Calculated properties

With DFT (r2SCAN), we obtain for BaRuO₅ (#167) a polaron-renormalized electron effective mass of 14 m₀.
Calculations on CrMn₂Rh (#123) with r2SCAN + spin-orbit coupling yield a μ_orb of Mn (spins ∥ c) of 0.011 Bohr magnetons, a μ_orb of Rh (spins ∥ c) of 0.026 Bohr magnetons, a μ_orb of Cr (spins ∥ a) of -0.009 Bohr magnetons, a μ_orb of Mn (spins ∥ a) of 0.011 Bohr magnetons and a μ_orb of Rh (spins ∥ a) of 0.030 Bohr magnetons.
Calculations on hexagonal Ge₂Sb₂Te₅ with r2SCAN + spin-orbit coupling (remark: The undoped crystal's own electrons and holes change the coefficient by 10 μV/K or more up to 10¹⁹ per cm³ at 300 K, up to 10²⁰ at 600 K and up to 10²⁰ at 900 K, and the second set's often at heavier doping and lower temperature too. Those values, of which some even have their sign reversed, hang on the gap, and on giving electrons and holes the same relaxation time. r2SCAN usually makes a gap too narrow) yield a Seebeck coefficient along a at zero doping and T = 600 K of 15 μV K⁻¹, a Seebeck coefficient along a at zero doping and T = 900 K of -8 μV K⁻¹, a Seebeck tensor component Scc at 600 K without doping of 9 μV K⁻¹ and a Seebeck tensor component Scc at 900 K without doping of -16 μV K⁻¹.
Calculations on Nb(110) on LiTaO3(11−20) (lithium niobate structure) with r2SCAN+rVV10 (remark: this method failed a lab check: a work of adhesion's change between two substrates) yield a work of separation of 2.07 J m-2, a min(W_sep, 2γ_metal) of 2.07 J m-2 and an angle of contact of 100 °.
With DFT (r2SCAN), we obtain for Ba₃AgAl (#11) a plasma energy of 1.39 eV, a Fermi-surface rms average of vF of 1.97 ×10⁵ m/s, a product of resistivity and mean free path of 52.5 ×10⁻¹⁶ Ω m², a ħω_p,min of 1.05 eV, a plasma frequency along the direction where it is highest of 1.71 eV and a resistivity–mean free path product along the best axis of 36.1 ×10⁻¹⁶ Ω m².
With r2SCAN + spin-orbit coupling, we obtain for Sc₂Fe₅C₄ (#69) a m_orb(Sc) for M ∥ b of -0.007 Bohr magnetons.
Calculations on N on O's site in BaMgO2 (Cmcm) (site 4c at 0 0.69 0.25, in the growth that favours it most) with r2SCAN with HSE06 band edges yield a defect formation energy at the valence band maximum (q = +1) of -0.07 eV.
Calculations on GeNb₂O₆ (#9) with r2SCAN + spin-orbit coupling yield an intrinsic conductivity per unit relaxation time (σ/τ) along the best-conducting principal axis at T = 900 K of 4.6e-05 ×10¹⁸ per Ω m s, an undoped σ/τ along the second-best conducting axis at 900 K of 2.2e-05 ×10¹⁸ per Ω m s and an intrinsic conductivity per relaxation time σ/τ at 900 K along the least conductive axis of 1.8e-05 ×10¹⁸ per Ω m s.
With DFT (r2SCAN), we obtain for the 193Ir Mössbauer resonance in IrAsO₄ (#109) a QS(Ir) of -1.99 mm/s, an Ir-site Vzz of -12.4 ×10²¹ V/m² and an asymmetry parameter of the electric field gradient at Ir of 0.51.
With DFT (r2SCAN), we obtain for a PtSn₂ contact to Ga₂AsSb(001) a γ_int of 0.58 J m-2.
Calculations on Co₄Ni₈Pt (#12) with r2SCAN + spin-orbit coupling yield a m_orb(Pt) for M ∥ [1 0 0.47] of 0.113 Bohr magnetons and a Pt orbital moment for magnetization along [3 0 4̄] of 0.119 Bohr magnetons.
Calculations on a neutral V_Zr center in La₂MnZrS₆ (#14) (Zr-rich) with DFT (r2SCAN) yield a formation energy before relaxation of 8.72 eV.
With r2SCAN + spin-orbit coupling, we obtain for NbCo₅Ga₄ (#123) a MAE density of 0.24 MJ/m³ and a magnetic anisotropy energy (MAE) of 0.036 meV per magnetic atom.
With hybrid DFT (HSE06), we obtain for a V_Ni center in AgNiSbS₃ (#19) a (+2/0) defect level above the top of the valence band of 0.16 eV.
With HSE06 + spin-orbit coupling, we obtain for GaN/In₀.₃₁₂₅Al₀.₃₇₅Ga₀.₃₁₂₅N, strained to GaN (0001) (remark: the electron barrier from the first layer into the second missed its lab check) a conduction band offset (In₀.₃₁₂₅Al₀.₃₇₅Ga₀.₃₁₂₅N relative to GaN) of -0.463 eV.
Calculations on MgAlON (#29) with DFT (r2SCAN) (remark: signs depend on the cell's orientation) yield a second harmonic generation (SHG) coefficient d31 of -0.21 pm/V.
With r2SCAN + spin-orbit coupling, we obtain for FeRu₃Ga₂ (#123) a Fe orbital moment for magnetization along [1 1̄ 0] of 0.054 Bohr magnetons and a μ_orb of Fe (spins ∥ c) of 0.056 Bohr magnetons.
With r2SCAN+U+rVV10, we obtain for RbCu₂HgCl₆ (#2) a Hg-site Vzz of -57.3 ×10²¹ V/m² and an asymmetry parameter of the electric field gradient at Hg of 0.09.
Calculations on Ca₂AlNbO₆ (#14) with DFT (r2SCAN) yield a polaron-renormalized electron effective mass of 5.2 m₀.
When MgTiO3 (R-3) is measured, the band gap is 3.7 eV (geikielite). Calculations on geikielite (MgTiO₃) (at the r²SCAN equilibrium geometry) with G0W0@HSE06 yield a calculated energy band gap of 6.15 eV.
With DFT (r2SCAN), we obtain for BaC₈ (#70) a visible light transmittance of a 10 nm film of 67 %.
With HSE06 + spin-orbit coupling, we obtain for holes in Ba3Bi2MgO9 (P-3m1) a 900 K Seebeck coefficient when doped to 1e+18 carriers per cubic centimeter of -294 μV K⁻¹, a 900 K Seebeck coefficient when doped to 1e+19 carriers per cubic centimeter of 372 μV K⁻¹, a 900 K Seebeck coefficient when doped to 1e+20 carriers per cubic centimeter of 470 μV K⁻¹ and a 900 K Seebeck coefficient when doped to 1e+21 carriers per cubic centimeter of 278 μV K⁻¹.
Calculations on TiCu₃Au₄ (#51) with DFT (r2SCAN) yield an asymmetry parameter of the electric field gradient at Ti of 0.27.
With DFT (r2SCAN), we obtain for MgHf₂Pt₂ (#127) a magnitude of the Hf quadrupole coupling constant of 1507 MHz, a highest Hf NQR frequency of 311 MHz, a Pt-site Vzz of 26.4 ×10²¹ V/m² and an asymmetry parameter of the electric field gradient at Pt of 0.41.
Calculations on the 197Au Mössbauer resonance in Mg₈AgAu₂ (#12) with DFT (r2SCAN) yield a QS(Au) of 1.17 mm/s, an Au-site Vzz of 11.0 ×10²¹ V/m² and an asymmetry parameter of the electric field gradient at Au of 0.15.
Calculations on Hf2Fe (Fd-3m) with r2SCAN + spin-orbit coupling yield a MAE density of 1.01 MJ/m³ and a magnetic anisotropy energy (MAE) of 0.35 meV per magnetic atom.
Calculations on In₂Se₅ (#9) with HSE06 + spin-orbit coupling yield an intrinsic conductivity per unit relaxation time (σ/τ) at T = 900 K of 5.8e-05 ×10¹⁸ per Ω m s.
With DFT (r2SCAN), we obtain for Rb₂LiIrH₆ (#164) an Ir-site Vzz of 0.168 ×10²¹ V/m², an asymmetry parameter of the electric field gradient at Ir of 0.00, a magnitude of the Ir quadrupole coupling constant of 3.31 MHz and a highest Ir NQR frequency of 1.66 MHz.
Calculations on Cs₂CrAs₂ (#72) with r2SCAN + spin-orbit coupling yield a MAE density of 0.13 MJ/m³ and a magnetic anisotropy energy (MAE) of 0.14 meV per magnetic atom.
With DFT (r2SCAN), we obtain for CuAuSe2S2 (P21/m) a magnitude of the Au quadrupole coupling constant of 330 MHz and a highest Au NQR frequency of 167 MHz.
With DFT (r2SCAN), we obtain for Nd₂NiMnO₆ double perovskite a Curie temperature (Tc) without the contribution of 4f moments of 149 K, a mean-field ordering temperature excluding 4f moments of 245 K, a Curie–Weiss temperature excluding 4f moments of 222 K, a magnon bandwidth of 132 meV, a quadratic spin-wave dispersion coefficient of 61 meV Å² and an A_exch of 1.1 pJ/m.
With hybrid DFT (HSE06), we obtain for Bi vacancy in antiperovskite Ca3BiN (Pm-3m) (remark: further charges may be stable) a (+2/+1) defect level above the top of the valence band of 0.09 eV, a (+2/+1) defect level below the bottom of the conduction band of 0.96 eV, a (+1/0) defect level above the top of the valence band of 1.05 eV and a (+1/0) defect level below the bottom of the conduction band of 0.00 eV.